DFT results

Sr3GeO5(1 0 0) surface (I4cm, no. 108) | r²SCAN | ionisation energy 2.3 eV
CdSiN2(1 1 0) surface (I-42d, no. 122) | r²SCAN | ionisation energy 5.7 eV
β-gallium oxyhydroxide(0 1 0) surface | r²SCAN | ionisation energy 5.5 eV
MgZn2P2(0001) surface (P-3m1, no. 164) | r²SCAN | ionisation energy 4.5 eV
AgNiF5(1 0 0) surface (C2/c, no. 15) | r2SCAN+U | ionisation energy 8.5 eV
MgZn4Se5(1 2 0) surface (I-4, no. 82) | r²SCAN | ionisation energy 6.1 eV
strontium germanate (SrGeO3) (P-1, no. 2), (0 0 1)-oriented surface | r²SCAN | ionisation energy 5.8 eV
Ra3ZnO4(0001) surface (R-3c, no. 167) | r²SCAN | ionisation energy 3.0 eV
MgGe(BO3)2(10-14) surface (R-3, no. 148) | r²SCAN | ionisation energy 7.5 eV
ecandrewsite (zinc metatitanate), (0001)-oriented surface | r²SCAN | ionisation energy 6.6 eV
CuNbO3(1 1 0) surface (C2/m, no. 12) | r2SCAN+U | ionisation energy 6.8 eV
SrTi2O5(1 0 0) surface (Pnma, no. 62) | r²SCAN | ionisation energy 5.6 eV
ZrSnO4(1 1 -1) surface (P2/c, no. 13) | r2SCAN+rVV10 | ionisation energy 7.2 eV
HfSnS3(0 0 1) surface (Pnma, no. 62) | r2SCAN+rVV10 | ionisation energy 5.7 eV
Cu2HgSiSe4(0 0 1) surface (I-42m, no. 121) | r2SCAN+rVV10 | ionisation energy 5.0 eV
barium hexatitanate (BaTi6O13) (P-1, no. 2), (1 0 0)-oriented surface | r²SCAN | ionisation energy 7.4 eV
melilite-type Er2Be2GeO7(1 0 0) surface | r²SCAN (remark: 4f levels left out) | ionisation energy 6.4 eV
Ge2TeS (P21/m), (001) surface | r2SCAN+rVV10 | ionisation energy 4.4 eV
GaAsSe3(0 1 0) surface (Cmc21, no. 36) | r2SCAN+rVV10 | ionisation energy 5.4 eV
Ba4Bi3(1 0 0) surface (I-43d, no. 220) | r2SCAN+rVV10 | ionisation energy 2.6 eV
RhSbS(1 0 0) surface (P213, no. 198) | r2SCAN+rVV10 | ionisation energy 5.1 eV
K2HgSnTe4(1 0 0) surface (I-42m, no. 121) | r²SCAN | ionisation energy 5.5 eV
aluminum sulfide (Al2S3) (R-3m, no. 166), (0001)-oriented surface | r2SCAN+rVV10 | ionisation energy 7.2 eV
Gd3CdAlS7 (P63), (10-10) surface | r²SCAN | ionisation energy 5.4 eV